monoclinic Li2Ni23O24 (lithium nickel oxide) [P2/m] by r2SCAN+U -> Young modulus 247 GPa
triclinic SrLa8Zr7N16 (strontium lanthanum zirconium nitride) [P1] by r2SCAN -> Young modulus 267 GPa
tetragonal LiMgSn2Ta3WO16 [P-421m] by r2SCAN -> Young modulus 217 GPa
rhombohedral Li6Mg5Ni14Cu4Bi16 [R-3m] by r2SCAN+rVV10 -> Young modulus 84 GPa
triclinic NiAl3V4O16 (nickel aluminum vanadium oxide) [P-1] by r2SCAN+U -> Young modulus 175 GPa
monoclinic Mg3Mn(BF4)8 [C2/m] by r2SCAN+rVV10 -> Young modulus 50 GPa
triclinic Sc2Zr5GeSe14 [P-1] by r2SCAN -> Young modulus 54 GPa
trigonal Ti13Se10S16 [P-3m1] by r2SCAN+rVV10 -> Young modulus 66 GPa